[r2SCAN] AcBaN4Tc (P21/m): mean Bader basin volume V_Bader of Ba = 26.9 Å³, mean Bader basin volume V_Bader of Ac = 22.7 Å³, mean Bader basin volume V_Bader of Tc = 11.6 Å³, mean Bader basin volume V_Bader of N = 18.5 Å³
[r2SCAN] Ba2Ge4InMg3 (P-4m2): mean Bader basin volume V_Bader of Ba = 28.1 Å³, mean Bader basin volume V_Bader of Mg = 7.4 Å³, mean Bader basin volume V_Bader of In = 26.2 Å³, mean Bader basin volume V_Bader of Ge = 36.8 Å³
[r2SCAN] Ni2PtSi (Fmmm): mean Bader basin volume V_Bader of Ni = 10.4 Å³, mean Bader basin volume V_Bader of Pt = 17.1 Å³, mean Bader basin volume V_Bader of Si = 9.8 Å³
[r2SCAN] fcc Ag: mean Bader basin volume V_Bader of Ag = 17.3 Å³
[r2SCAN] TlCr5Se8 (C2/m): mean Bader basin volume V_Bader of Tl = 31.5 Å³, mean Bader basin volume V_Bader of Cr = 10.7 Å³, mean Bader basin volume V_Bader of Se = 27.4 Å³
[r2SCAN] Ca2Zn (I4/mcm): mean Bader basin volume V_Bader of Ca = 19.9 Å³, mean Bader basin volume V_Bader of Zn = 53.2 Å³
[r2SCAN] Hf2RhAu6 (C2/m): mean Bader basin volume V_Bader of Hf = 12.6 Å³, mean Bader basin volume V_Bader of Rh = 17.0 Å³, mean Bader basin volume V_Bader of Au = 19.3 Å³
[r2SCAN+rVV10] CsPb2AlCl8 (P-1): mean Bader basin volume V_Bader of Cs = 37.1 Å³, mean Bader basin volume V_Bader of Pb = 24.2 Å³, mean Bader basin volume V_Bader of Al = 4.2 Å³, mean Bader basin volume V_Bader of Cl = 31.3 Å³
[r2SCAN+rVV10] F6I2Os (P-1): mean Bader basin volume V_Bader of Os = 10.4 Å³, mean Bader basin volume V_Bader of I = 35.0 Å³, mean Bader basin volume V_Bader of F = 15.1 Å³
[r2SCAN] Co3GeZr4 (Pm): mean Bader basin volume V_Bader of Zr = 14.9 Å³, mean Bader basin volume V_Bader of Co = 18.5 Å³, mean Bader basin volume V_Bader of Ge = 21.9 Å³
[r2SCAN+rVV10] C12H10Li2N4O10 (P21/m): mean Bader basin volume V_Bader of Li = 3.2 Å³, mean Bader basin volume V_Bader of C = 6.9 Å³, mean Bader basin volume V_Bader of O = 16.6 Å³, mean Bader basin volume V_Bader of N = 14.1 Å³, mean Bader basin volume V_Bader of H = 2.9 Å³
[r2SCAN] NaPF6 (Fm-3m): mean Bader basin volume V_Bader of Na = 8.2 Å³, mean Bader basin volume V_Bader of P = 2.1 Å³, mean Bader basin volume V_Bader of F = 15.4 Å³
[r2SCAN+rVV10] C24H28N2 (P-1): mean Bader basin volume V_Bader of C = 9.4 Å³, mean Bader basin volume V_Bader of H = 7.0 Å³, mean Bader basin volume V_Bader of N = 10.1 Å³
[r2SCAN] BaInIrZn2 (P4/mmm): mean Bader basin volume V_Bader of Ba = 28.7 Å³, mean Bader basin volume V_Bader of Ir = 27.1 Å³, mean Bader basin volume V_Bader of Zn = 21.0 Å³, mean Bader basin volume V_Bader of In = 26.4 Å³
[r2SCAN] La3Mn4Si4 (I-43m): mean Bader basin volume V_Bader of La = 23.3 Å³, mean Bader basin volume V_Bader of Mn = 13.9 Å³, mean Bader basin volume V_Bader of Si = 25.2 Å³
[r2SCAN] N7Ru2Sr5 (P-1): mean Bader basin volume V_Bader of Sr = 18.1 Å³, mean Bader basin volume V_Bader of Ru = 13.9 Å³, mean Bader basin volume V_Bader of N = 17.7 Å³